First-principles data

Calculations on Tl2Ge2O7 in C2/m with r²SCAN yield an atomic volume of 13.8 Å3/atom.